{"compound": "gaseous SnH2(NH2)⁺", "system": "singlet, cation of: amidodihydridotin", "method": "ωB97X-D3(BJ)", "stockholder (Hirshfeld) charge on Sn [e]": 0.91, "Hirshfeld charge on each terminal H atom bonded to the central Sn [e]": 0.02, "sum of Hirshfeld atomic charges in the amido ligand [e]": 0.05}
{"compound": "gaseous SnBr3I⁻", "system": "doublet, anion of: tribromoiodotin", "method": "ωB97X-D3(BJ)", "stockholder (Hirshfeld) charge on Sn [e]": 0.26, "Hirshfeld q_min(Br) [e]": -0.34, "highest net charge on an individual bromine atom from Hirshfeld population analysis [e]": -0.29, "stockholder (Hirshfeld) charge on I [e]": -0.33, "Hirshfeld spin on Sn": 0.28, "lowest spin population on an individual bromine atom from Hirshfeld analysis": 0.09}